First-principles data

At the DFT (PBEsol) level, intermetallic LaZn₂GaAl [#44] shows a volume of 19.2 Å³ per atom.
At the DFT-LDA level, intermetallic Li₈Sn [#139] shows a volume of 18.0 Å³ per atom.
At the r²SCAN+SOC level, intermetallic Au₇Al [#225] shows a volume of 17.1 Å³ per atom.
According to r²SCAN+rVV10, Sn₄ZrSTe₉ [#8] has a volume of 31.2 Å³ per atom.